Relaxed structures from a DFT study of interstitial Ga at the Frank partial of interstitial type in Si (Fd-3m)

They can include metastable forms and reference structures, such as a clean host or a free molecule. Learned potentials proposed many of the starting structures, and made any amorphous part.

The defect in the dipole's cell (GaSi624, charge +1), relaxed in r2SCAN:
625
Lattice="20.0514 -20.3168 -0.0005 20.2121 20.3168 -0.0013 0 0 15.3992" pbc="T T T"
Si 25.355 -12.398 0.022
Si 18.65 -9.753 0.02
Si 14.119 -9.152 0.006
Si 20.899 -9.008 0.039
Si 14.136 -6.762 0.042
Si 32.276 -3.952 0.013
Si 27.925 2.826 0.038
Si 23.327 5.921 0.046
Si 25.559 6.802 0.015
Si 18.799 9.02 0.034
Si 21.045 9.775 0.009
Si 14.345 12.377 0.033
Si 25.37 -10.057 0.059
Si 27.655 -9.535 0.103
Si 27.661 -7.155 0.121
Si 20.924 -6.657 0.076
Si 23.204 -5.974 0.095
Si 16.372 -5.893 0.065
Si 23.247 -3.597 0.129
Si 16.385 -3.514 0.113
Si 11.8 -2.807 0.118
Si 18.664 -2.735 0.12
Si 21.037 2.754 0.107
Si 23.314 3.54 0.089
Si 16.451 3.601 0.129
Si 16.495 5.976 0.093
Si 9.775 6.555 0.131
Si 18.773 6.669 0.067
Si 12.041 7.13 0.117
Si 12.042 9.508 0.105
Si 14.326 10.038 0.061
Si 29.948 -6.654 0.172
Si 25.536 -2.896 0.16
Si 25.555 -0.473 0.227
Si 18.716 -0.364 0.178
Si 20.994 0.382 0.169
Si 14.164 2.891 0.161
Si 9.755 4.16 0.176
Si 29.974 -4.292 0.257
Si 14.174 0.472 0.273
Si 11.912 -0.293 0.424
Si 27.827 0.282 0.442
Si 8.298 -1.332 1.477
Si 6.011 -1.13 1.603
Si 31.487 1.364 1.6
Si 5.945 1.13 1.662
Si 33.758 1.137 1.696
Si 22.087 18.356 1.742
Si 19.75 -19.145 1.775
Si 6.385 -4.757 1.841
Si 8.503 -3.627 1.84
Si 35.933 -1.971 1.804
Si 33.845 -1.128 1.768
Si 3.833 1.958 1.752
Si 37.819 1.984 1.772
Si 31.198 3.669 1.829
Si 33.316 4.793 1.848
Si 22.129 16.017 1.837
Si 19.939 19.161 1.77
Si 24.113 -16.061 1.877
Si 17.561 -15.99 1.851
Si 19.756 -15.2 1.865
Si 26.439 -13.256 1.947
Si 13.085 -13.196 1.871
Si 19.755 -12.868 1.904
Si 15.268 -12.222 1.894
Si 21.989 -12.143 1.923
Si 15.275 -9.865 1.927
Si 10.808 -9.558 1.893
Si 17.504 -9.013 1.948
Si 10.856 -7.181 1.887
Si 33.357 -4.775 1.937
Si 35.645 -4.265 1.893
Si 6.358 4.737 1.902
Si 26.72 6.054 1.936
Si 28.828 7.242 1.89
Si 22.193 9.038 1.935
Si 28.883 9.618 1.887
Si 24.419 9.901 1.909
Si 17.708 12.151 1.924
Si 24.43 12.258 1.88
Si 19.939 12.886 1.897
Si 26.612 13.235 1.862
Si 19.938 15.217 1.863
Si 28.741 -10.452 2.032
Si 22.011 -9.808 1.962
Si 24.287 -9.185 1.985
Si 24.31 -6.822 2.017
Si 17.521 -6.652 1.986
Si 26.593 -6.21 2.044
Si 12.979 -6.023 1.97
Si 19.784 -5.879 2.003
Si 12.968 -3.588 2.033
Si 19.816 -3.516 2.04
Si 15.229 -2.734 2.044
Si 24.479 2.751 2.011
Si 19.882 3.532 2.028
Si 26.742 3.607 1.969
Si 19.915 5.895 1.993
Si 13.108 6.199 2.045
Si 22.175 6.676 1.968
Si 15.387 6.818 2.016
Si 8.691 7.487 2.042
Si 15.412 9.18 1.988
Si 17.684 9.816 1.957
Si 10.964 10.401 2.047
Si 13.269 13.221 1.969
Si 31.023 -7.551 2.077
Si 26.629 -3.801 2.079
Si 22.105 -2.787 2.055
Si 22.143 -0.41 2.094
Si 17.572 0.422 2.109
Si 24.418 0.353 2.13
Si 17.595 2.797 2.055
Si 10.789 3.154 2.134
Si 13.068 3.795 2.077
Si 28.909 -3.171 2.152
Si 15.305 -0.34 2.169
Si 10.873 0.72 2.425
Si 28.822 -0.712 2.453
Si 8.821 -0.061 3.339
Si 30.87 0.051 3.403
Si 5.033 -1.918 3.55
Si 32.555 -1.605 3.626
Si 7.142 1.599 3.583
Si 34.693 1.947 3.637
Si 20.751 -18.34 3.709
Si 2.878 -1.154 3.66
Si 36.89 -1.144 3.726
Si 2.837 1.158 3.682
Si 36.838 1.169 3.699
Si 18.966 18.35 3.718
Si 20.828 -15.998 3.787
Si 23.045 -15.262 3.805
Si 16.471 -15.22 3.781
Si 16.434 -12.899 3.816
Si 23.077 -12.949 3.846
Si 18.646 -12.094 3.832
Si 11.956 -10.223 3.816
Si 9.706 -6.529 3.802
Si 5.18 -4.206 3.756
Si 9.727 -4.14 3.788
Si 32.258 -3.893 3.84
Si 7.441 3.881 3.824
Si 29.966 4.175 3.776
Si 34.516 4.239 3.768
Si 29.988 6.569 3.792
Si 32.123 7.729 3.796
Si 25.577 9.194 3.833
Si 27.735 10.267 3.812
Si 21.05 12.117 3.823
Si 27.783 12.63 3.792
Si 23.257 12.936 3.797
Si 16.656 15.26 3.822
Si 23.224 15.255 3.765
Si 18.868 16.009 3.79
Si 25.356 -12.395 3.872
Si 25.373 -10.052 3.908
Si 18.65 -9.754 3.87
Si 14.117 -9.158 3.854
Si 20.899 -9.008 3.889
Si 14.135 -6.766 3.891
Si 20.924 -6.657 3.925
Si 23.203 -5.971 3.943
Si 16.37 -5.896 3.914
Si 27.896 2.838 3.922
Si 23.316 3.536 3.93
Si 23.326 5.918 3.892
Si 16.493 5.974 3.941
Si 18.769 6.67 3.913
Si 25.558 6.799 3.856
Si 18.797 9.02 3.882
Si 21.042 9.777 3.855
Si 14.327 10.038 3.916
Si 14.349 12.378 3.892
Si 16.624 12.947 3.854
Si 27.658 -9.529 3.952
Si 27.657 -7.147 3.967
Si 29.924 -6.578 3.99
Si 29.945 -4.18 4.039
Si 23.245 -3.594 3.978
Si 16.383 -3.517 3.962
Si 25.531 -2.885 4.005
Si 11.8 -2.807 3.968
Si 18.661 -2.737 3.967
Si 18.713 -0.366 4.022
Si 20.989 0.38 4.009
Si 21.037 2.752 3.952
Si 14.162 2.89 4.01
Si 16.448 3.6 3.976
Si 9.754 4.159 4.026
Si 9.776 6.554 3.982
Si 12.043 7.123 3.973
Si 12.045 9.498 3.965
Si 25.523 -0.46 4.1
Si 14.172 0.471 4.12
Si 11.912 -0.294 4.273
Si 27.778 0.319 4.263
Si 8.298 -1.33 5.325
Si 31.391 1.354 5.376
Si 6.011 -1.131 5.454
Si 5.943 1.129 5.517
Si 33.674 1.144 5.514
Si 19.745 -19.144 5.638
Si 35.848 -1.952 5.625
Si 33.737 -1.118 5.559
Si 3.832 1.958 5.609
Si 37.81 1.984 5.64
Si 22.103 18.353 5.603
Si 19.961 19.162 5.635
Si 24.115 -16.06 5.727
Si 17.56 -15.99 5.703
Si 19.755 -15.2 5.717
Si 13.081 -13.199 5.719
Si 15.264 -12.225 5.742
Si 10.809 -9.563 5.737
Si 10.856 -7.185 5.735
Si 6.384 -4.752 5.689
Si 35.627 -4.253 5.738
Si 8.503 -3.624 5.689
Si 31.189 3.659 5.681
Si 33.306 4.791 5.695
Si 28.838 7.225 5.724
Si 28.887 9.605 5.73
Si 24.408 9.92 5.743
Si 24.424 12.271 5.721
Si 26.609 13.242 5.708
Si 19.942 15.214 5.716
Si 22.134 16.012 5.692
Si 26.44 -13.253 5.796
Si 19.753 -12.869 5.754
Si 21.988 -12.143 5.773
Si 15.273 -9.868 5.776
Si 22.009 -9.809 5.811
Si 24.285 -9.185 5.834
Si 17.502 -9.015 5.797
Si 17.518 -6.654 5.835
Si 12.979 -6.025 5.819
Si 33.332 -4.742 5.772
Si 26.715 3.635 5.824
Si 6.359 4.739 5.752
Si 19.909 5.896 5.838
Si 26.71 6.073 5.786
Si 22.167 6.68 5.809
Si 22.189 9.042 5.78
Si 15.415 9.176 5.838
Si 17.687 9.813 5.81
Si 17.713 12.147 5.778
Si 19.943 12.884 5.75
Si 13.255 13.247 5.808
Si 28.74 -10.448 5.88
Si 31.004 -7.507 5.9
Si 24.307 -6.821 5.866
Si 26.588 -6.207 5.891
Si 19.78 -5.882 5.852
Si 26.622 -3.799 5.92
Si 12.968 -3.59 5.882
Si 19.81 -3.518 5.889
Si 22.096 -2.787 5.902
Si 15.229 -2.735 5.894
Si 22.112 -0.41 5.945
Si 17.591 2.797 5.901
Si 24.46 2.758 5.865
Si 19.875 3.533 5.871
Si 13.07 3.791 5.929
Si 13.11 6.194 5.898
Si 15.389 6.815 5.867
Si 8.693 7.49 5.891
Si 10.957 10.43 5.885
Si 28.9 -3.159 5.982
Si 15.302 -0.341 6.016
Si 17.567 0.421 5.954
Si 24.371 0.359 5.981
Si 10.79 3.153 5.984
Si 28.832 -0.71 6.213
Si 10.877 0.719 6.274
Si 8.826 -0.063 7.189
Si 30.845 0.082 7.235
Si 5.043 -1.92 7.405
Si 7.151 1.599 7.431
Si 32.524 -1.588 7.472
Si 2.891 -1.153 7.516
Si 36.843 -1.145 7.546
Si 2.833 1.158 7.538
Si 36.775 1.169 7.546
Si 34.61 1.933 7.481
Si 20.743 -18.339 7.569
Si 20.829 -15.998 7.637
Si 16.462 -15.226 7.63
Si 9.707 -6.526 7.647
Si 5.182 -4.209 7.609
Si 9.727 -4.138 7.636
Si 29.964 4.178 7.624
Si 34.504 4.231 7.614
Si 29.99 6.574 7.64
Si 32.123 7.733 7.643
Si 27.734 10.277 7.647
Si 27.782 12.637 7.635
Si 23.227 15.248 7.621
Si 18.862 16.011 7.635
Si 18.931 18.354 7.552
Si 23.046 -15.262 7.655
Si 16.427 -12.903 7.664
Si 23.076 -12.949 7.695
Si 25.355 -12.395 7.721
Si 18.64 -12.098 7.681
Si 11.956 -10.22 7.664
Si 18.646 -9.757 7.719
Si 14.117 -9.157 7.703
Si 20.895 -9.011 7.738
Si 14.135 -6.766 7.74
Si 32.241 -3.88 7.692
Si 7.443 3.882 7.673
Si 23.313 5.933 7.735
Si 25.526 6.858 7.674
Si 18.8 9.018 7.735
Si 25.562 9.233 7.665
Si 21.046 9.774 7.708
Si 21.054 12.114 7.676
Si 14.342 12.383 7.726
Si 23.263 12.928 7.653
Si 16.618 12.952 7.698
Si 16.648 15.266 7.662
Si 25.37 -10.053 7.757
Si 27.656 -9.53 7.8
Si 27.651 -7.149 7.813
Si 20.919 -6.66 7.774
Si 29.915 -6.571 7.835
Si 23.197 -5.975 7.792
Si 16.37 -5.896 7.764
Si 23.235 -3.598 7.824
Si 16.383 -3.517 7.813
Si 25.518 -2.893 7.846
Si 11.801 -2.806 7.817
Si 18.661 -2.738 7.819
Si 21.019 2.757 7.798
Si 27.876 2.868 7.757
Si 16.451 3.599 7.828
Si 23.288 3.551 7.77
Si 16.496 5.973 7.793
Si 9.776 6.556 7.83
Si 18.773 6.668 7.766
Si 12.042 7.132 7.817
Si 12.041 9.511 7.803
Si 14.325 10.042 7.758
Si 29.926 -4.171 7.879
Si 25.492 -0.466 7.926
Si 18.698 -0.366 7.872
Si 20.964 0.384 7.855
Si 14.165 2.889 7.861
Si 9.756 4.16 7.876
Si 27.738 0.326 7.985
Si 14.177 0.471 7.973
Si 11.915 -0.293 8.123
Si 8.305 -1.332 9.178
Si 6.019 -1.132 9.307
Si 31.309 1.335 9.269
Si 33.733 -1.123 9.398
Si 5.954 1.129 9.363
Si 33.61 1.139 9.389
Si 22.09 18.354 9.444
Si 19.712 -19.145 9.487
Si 17.555 -15.994 9.549
Si 6.388 -4.758 9.542
Si 8.506 -3.627 9.54
Si 35.845 -1.951 9.468
Si 3.845 1.959 9.454
Si 37.765 1.98 9.486
Si 31.181 3.657 9.537
Si 33.303 4.791 9.542
Si 22.129 16.013 9.54
Si 19.942 19.161 9.468
Si 24.116 -16.059 9.577
Si 19.751 -15.204 9.565
Si 26.44 -13.254 9.645
Si 13.078 -13.197 9.567
Si 19.748 -12.873 9.603
Si 15.262 -12.225 9.591
Si 21.983 -12.149 9.623
Si 15.272 -9.867 9.626
Si 10.809 -9.551 9.583
Si 17.502 -9.014 9.647
Si 10.856 -7.176 9.582
Si 33.336 -4.759 9.604
Si 35.626 -4.253 9.583
Si 26.644 3.771 9.578
Si 6.36 4.739 9.602
Si 26.679 6.163 9.588
Si 28.831 7.263 9.554
Si 22.193 9.04 9.635
Si 28.883 9.632 9.571
Si 24.418 9.905 9.608
Si 17.709 12.15 9.623
Si 24.43 12.26 9.582
Si 19.941 12.885 9.598
Si 13.256 13.235 9.648
Si 26.614 13.234 9.561
Si 19.937 15.216 9.563
Si 28.739 -10.449 9.728
Si 22.003 -9.815 9.66
Si 24.277 -9.195 9.684
Si 31.003 -7.514 9.739
Si 24.293 -6.834 9.715
Si 17.519 -6.653 9.686
Si 26.57 -6.232 9.741
Si 12.98 -6.021 9.668
Si 19.782 -5.88 9.703
Si 12.968 -3.587 9.732
Si 19.815 -3.516 9.741
Si 15.23 -2.734 9.745
Si 24.438 2.782 9.696
Si 19.879 3.533 9.729
Si 19.913 5.895 9.693
Si 13.109 6.199 9.744
Si 22.172 6.679 9.667
Si 15.389 6.818 9.715
Si 8.693 7.49 9.74
Si 15.413 9.179 9.683
Si 17.686 9.815 9.658
Si 10.956 10.426 9.729
Si 26.584 -3.833 9.765
Si 28.842 -3.192 9.827
Si 22.103 -2.783 9.754
Si 22.094 -0.404 9.782
Si 17.57 0.422 9.812
Si 24.343 0.374 9.804
Si 17.593 2.797 9.756
Si 10.791 3.155 9.834
Si 13.071 3.795 9.777
Si 28.703 -0.737 9.921
Si 15.305 -0.34 9.871
Si 10.879 0.72 10.125
Si 30.758 -0.19 10.967
Si 8.829 -0.063 11.041
Si 5.037 -1.921 11.251
Si 32.554 -1.662 11.31
Si 7.153 1.599 11.282
Si 34.558 1.944 11.348
Si 20.753 -18.341 11.398
Si 2.882 -1.155 11.358
Si 36.847 -1.143 11.387
Si 2.84 1.157 11.374
Si 36.739 1.17 11.406
Si 29.947 4.24 11.446
Si 18.934 18.357 11.395
Si 20.828 -16 11.485
Si 23.045 -15.263 11.504
Si 16.467 -15.224 11.478
Si 23.074 -12.951 11.544
Si 16.428 -12.9 11.513
Si 18.642 -12.096 11.531
Si 11.954 -10.207 11.511
Si 9.708 -6.53 11.501
Si 5.182 -4.21 11.457
Si 9.728 -4.141 11.488
Si 32.26 -3.941 11.539
Si 27.526 0.658 11.47
Si 27.783 3.059 11.472
Si 7.443 3.883 11.523
Si 34.505 4.245 11.46
Si 29.977 6.617 11.474
Si 32.123 7.75 11.489
Si 25.575 9.203 11.538
Si 27.739 10.266 11.506
Si 21.052 12.115 11.525
Si 27.784 12.628 11.491
Si 23.262 12.929 11.504
Si 16.618 12.952 11.546
Si 23.226 15.249 11.468
Si 16.646 15.267 11.509
Si 18.859 16.014 11.484
Si 25.354 -12.398 11.571
Si 25.368 -10.057 11.606
Si 18.649 -9.753 11.569
Si 14.119 -9.15 11.552
Si 20.898 -9.007 11.588
Si 14.135 -6.761 11.59
Si 20.925 -6.654 11.625
Si 23.206 -5.967 11.645
Si 16.372 -5.893 11.614
Si 23.305 3.547 11.634
Si 23.324 5.927 11.594
Si 16.495 5.975 11.643
Si 18.773 6.669 11.617
Si 25.553 6.815 11.56
Si 18.799 9.019 11.584
Si 21.045 9.775 11.559
Si 14.325 10.04 11.607
Si 14.343 12.381 11.573
Si 27.655 -9.536 11.651
Si 27.649 -7.156 11.663
Si 29.918 -6.591 11.677
Si 29.94 -4.198 11.713
Si 23.253 -3.585 11.681
Si 16.385 -3.514 11.663
Si 25.549 -2.878 11.7
Si 11.801 -2.807 11.668
Si 18.664 -2.735 11.67
Si 18.712 -0.364 11.729
Si 20.987 0.383 11.719
Si 21.032 2.755 11.656
Si 14.165 2.891 11.711
Si 16.451 3.601 11.679
Si 9.756 4.161 11.725
Si 9.776 6.556 11.68
Si 12.042 7.131 11.665
Si 12.041 9.51 11.65
Si 25.456 -0.437 11.751
Si 14.176 0.472 11.824
Si 11.914 -0.293 11.975
Si 29.367 0.313 12.79
Si 8.3 -1.333 13.027
Si 6.012 -1.132 13.153
Si 33.733 -1.138 13.242
Si 5.949 1.129 13.211
Si 19.74 -19.146 13.316
Si 35.853 -1.954 13.305
Si 33.634 1.123 13.29
Si 3.839 1.958 13.299
Si 37.802 1.981 13.309
Si 22.09 18.353 13.292
Si 19.943 19.161 13.316
Si 24.115 -16.06 13.426
Si 17.558 -15.993 13.4
Si 19.753 -15.202 13.414
Si 13.096 -13.138 13.419
Si 15.28 -12.197 13.442
Si 10.81 -9.56 13.439
Si 10.857 -7.182 13.436
Si 6.386 -4.758 13.391
Si 35.629 -4.256 13.435
Si 8.504 -3.627 13.39
Ga 31.304 1.558 13.439
Si 31.196 3.88 13.377
Si 33.343 4.868 13.392
Si 28.836 7.235 13.425
Si 28.885 9.613 13.433
Si 24.429 12.259 13.432
Si 19.94 12.885 13.447
Si 26.613 13.235 13.412
Si 19.938 15.217 13.41
Si 22.13 16.013 13.388
Si 26.439 -13.255 13.495
Si 19.75 -12.871 13.452
Si 21.985 -12.147 13.472
Si 15.281 -9.847 13.476
Si 22.006 -9.812 13.51
Si 24.282 -9.193 13.534
Si 17.509 -9.004 13.497
Si 17.524 -6.645 13.536
Si 12.979 -6.023 13.519
Si 33.343 -4.779 13.471
Si 26.719 3.633 13.519
Si 6.359 4.738 13.451
Si 19.915 5.896 13.543
Si 26.716 6.072 13.488
Si 22.175 6.677 13.519
Si 22.194 9.039 13.486
Si 15.413 9.18 13.534
Si 17.686 9.815 13.507
Si 24.419 9.904 13.462
Si 17.709 12.15 13.472
Si 13.262 13.219 13.504
Si 28.739 -10.452 13.58
Si 31.009 -7.522 13.593
Si 24.303 -6.831 13.567
Si 26.583 -6.227 13.592
Si 19.787 -5.875 13.553
Si 26.613 -3.822 13.632
Si 12.969 -3.588 13.583
Si 19.819 -3.512 13.59
Si 22.108 -2.782 13.607
Si 15.23 -2.734 13.595
Si 17.595 2.798 13.606
Si 24.465 2.766 13.563
Si 19.882 3.532 13.58
Si 13.07 3.795 13.627
Si 13.108 6.199 13.593
Si 15.388 6.819 13.565
Si 8.692 7.488 13.591
Si 10.957 10.42 13.579
Si 22.135 -0.405 13.65
Si 15.306 -0.34 13.721
Si 17.573 0.423 13.662
Si 24.403 0.371 13.694
Si 10.79 3.155 13.684
Si 28.934 -3.401 13.761
Si 10.875 0.72 13.975
Si 29.106 -1.153 14.485
Si 8.823 -0.063 14.889
Si 5.035 -1.921 15.1
Si 7.147 1.599 15.131
Si 20.75 -18.341 15.246
Si 32.735 -1.701 15.239
Si 2.88 -1.153 15.207
Si 36.844 -1.15 15.239
Si 31.047 -0.131 15.193
Si 2.838 1.158 15.223
Si 36.828 1.165 15.235
Si 34.679 1.948 15.172
Si 18.933 18.354 15.244
Si 20.828 -15.999 15.335
Si 16.469 -15.219 15.329
Si 5.181 -4.209 15.307
Si 9.727 -4.142 15.338
Si 29.957 4.222 15.345
Si 34.511 4.243 15.311
Si 27.783 12.628 15.341
Si 23.225 15.25 15.318
Si 18.864 16.011 15.333
Si 23.045 -15.263 15.353
Si 23.075 -12.951 15.394
Si 16.432 -12.897 15.364
Si 18.646 -12.094 15.381
Si 11.955 -10.211 15.369
Si 9.707 -6.531 15.351
Si 7.441 3.882 15.373
Si 29.977 6.606 15.357
Si 32.124 7.744 15.352
Si 25.578 9.195 15.387
Si 27.737 10.265 15.359
Si 21.051 12.116 15.374
Si 16.619 12.95 15.396
Si 23.261 12.929 15.353
Si 16.652 15.264 15.36
